YZr2Zn9 (space group R-3m)
functional: r2SCAN
average Bader volume of Y: 16.4 Å³
average Bader volume of Zr: 16.9 Å³
average Bader volume of Zn: 16.4 Å³